Computed values

Within PBE, an isolated sheet of HfSn$_2$Te$_3$S$_2$Se (remark: doubtful: it includes the strain energy of another functional's geometry) is found to have a formation enthalpy of -0.52 eV/atom. Within r²SCAN, the (111) surface plane of NaPb$_3$ [Pm$\bar{3}$m, no. 221] (slab thickness = 14.0 Å) is found to have an electron work function of 3.65 eV. The (100) surface plane of RuCuAl$_4$ [P2$_1$/m, no. 11] (slab thickness = 12.4 Å) was studied in PBEsol, where its mean density of states in a window of roughly ±0.2 eV centred on E$_F$ equals 0.466 states/eV per atom. Within PBE+D3, the (11-20) surface of In3Al2As4Sb [R3m] (4.3 Å film) is found to have a calculated bandgap energy of 1.70 eV.